Crystal & Case & Method & Remark & Decadic logarithm of the reactive sticking coefficient at 300 °C in the absence of blocking by the layer \\
\hline
dissociation of adsorbed CH₃CH₂I into CH₂CH₂I* and H* on Ru(0001) bearing 1.3 2,4-dimethylpentadienyl per nm² & 1.59 nm² cell, dmpd: 2,4-dimethylpentadienyl & harmonic transition-state theory on rev-vdW-DF2 & this method missed its lab check on clean surfaces' barriers; any barrier to entering the layer is left out; the saddle is mainly another motion than the bond's breaking; may be too fast, as any rise to the separated fragments isn't counted; a reactant or product has no intact minimum; further bonds break past the saddle & 0.0 \\